compound	symmetry	system	functional	frequency at 50% cumulative lattice thermal conductivity [cm^-1]	frequency at 90% cumulative lattice thermal conductivity [cm^-1]
CrGa2NiO6	#15	at 300 K	r2SCAN+U	70	176
Ba2HfMnO6	#225	at 600 K	r2SCAN+U	68	279
BaAs2O6	C2/c	at 300 K	DFT (r2SCAN)	62	325
Li4Be3(AsO4)3Cl	P-43n	at 600 K	DFT (r2SCAN)	53	104
Gd3AlO6	Cmc21	at 300 K	DFT (r2SCAN)	53	164
NiMoO4 (nickel(II) molybdate)	#63	at 300 K	r2SCAN+U	65	185
AlPSe4	I222	at 600 K	r2SCAN+rVV10	64	181
GeSeTe	#11	at 600 K	r2SCAN+rVV10	36	100
AlGaSe4Zn	#82	at 300 K	DFT (r2SCAN)	42	72
K2Ni3S4	#70	at 300 K	DFT (r2SCAN)	62	169
B2 CoFe	-	at 300 K	DFT (r2SCAN)	190	248
Cl2H12Sr7	#174	at 300 K	DFT (r2SCAN)	69	121
Ca2MgO6Pt	#14	at 300 K	DFT (r2SCAN)	73	150
TaMnFeGe	F-43m	at 300 K	DFT (r2SCAN)	99	229
2H-copper aluminum dioxide	-	at 600 K	DFT (r2SCAN)	161	436
CuIn4S8Sn	#160	at 300 K	DFT (r2SCAN)	29	100